Computed values

We ran VASP (HSE06) and PyCCE on the diamond NV⁻ colour centre with silicon in both cap and back positions (strain components 0%, 0%, −1%, isotope fractions 1.15% C-13 and 4.7% Si-29) and found that its Fermi contact hyperfine coupling a of ¹³C at C1 is 124 MHz, its number of nuclear quantum memories per colour centre is 0.409 and its Ramsey dephasing time is 2.17 µs. When 3C-SiC:ClV⁺ (3.32% C-13, 0.5% Si-29) with strain (%) = (0, 0, +1) is calculated with VASP (PBE) and PyCCE, the Fermi contact hyperfine coupling a of ¹³C at C1 is 36.1 MHz, the number of nuclear quantum memories per colour centre is 0.422 and the Ramsey dephasing time is 1.70 µs.